Computed values

crystal & symmetry & system & theory & result \\
\hline
trigonal TaNbN & #157 & - & rSCAN & density of states within about 0.2 eV of the Fermi level 0.352 states/eV per atom \\
rhombohedral Ge$_3$C & #166 & +2.4% isotropic strain within the (0001) plane & GFN1-xTB (tight binding) & density of states within about 0.2 eV of the Fermi level 0.097 states/eV per atom; energy relative to the unstrained cell 11.65 meV/atom; mean in-plane stress, positive in tension 3.897 GPa \\